reaction Ir(hfac)(CO)2* → Ir(hfac)(CO)* + CO* on Ir(211) precovered with 7.7 O per nm², 1.82 nm² cell, hfac: hexafluoroacetylacetonate / rev-vdW-DF2 (remark: this method missed its lab check on clean surfaces' barriers; the barrier may be far too high, as the path may not begin at the reactant's lowest pose; it binds differently on the clean surface) / transition-state destabilisation relative to the clean surface, both energies referenced to the gas (positive = less stable) 3.51 eV
elementary step MoOF4* → MoOF3* + F* on B-covered Mo(110) with 23.2 preadsorbed B atoms per nm², 1.12 nm² cell / rev-vdW-DF2 (remark: this method missed its lab check on clean surfaces' barriers; DFT didn't follow the whole path; it binds differently on the clean surface) / transition-state destabilisation relative to the clean surface, both energies referenced to the gas (positive = less stable) 3.00 eV
the reaction chd* → cyclo[CH2CHCHCHCHCH]* + H* on Rh(111) precovered with 2.5 Me-amd per nm², 1.57 nm² cell, Me-amd: N,N'-dimethylacetamidinate, chd: 1,3-cyclohexadiene / r2SCAN+rVV10//rev-vdW-DF2 (remark: the same calculation in rev-vdW-DF2 missed its lab check on clean surfaces' barriers; the slab's lower magnetic state isn't used; the clean surface's cell may differ in width; the clean surface's value is doubtful) / transition-state destabilisation relative to the clean surface, both energies referenced to the gas (positive = less stable) 0.57 eV
dissociation of adsorbed RuF₅ into adsorbed RuF₄ and F on C₂H₅-precovered Ru(0001) (4.9 C₂H₅ per nm²), in-plane cell area 1.02 nm² / optB88-vdW//rev-vdW-DF2 (remark: the same calculation in rev-vdW-DF2 missed its lab check on clean surfaces' barriers; the layer has a lower arrangement that the search missed; the search may have missed a lower arrangement of the layer; further bonds break past the saddle) / transition-state destabilisation relative to the clean surface, both energies referenced to the gas (positive = less stable) -0.15 eV